Simulation summary

Within PBEsol, CsRb$_3$Br$_4$F$_4$ (Amm2) is found to have a bulk modulus of 21 GPa.

Within r2SCAN, quadruple perovskite YMn3Al4O12 (remark: not the ground state) is found to have a bulk modulus of 232 GPa.

Within PET-OMat-S (machine-learned potential), FeCo$_3$ (I4/mmm) is found to have a bulk modulus of 183 GPa.

BaAg$_2$Ge$_2$ (Fmmm) was studied in PBEsol, where its bulk modulus equals 69 GPa.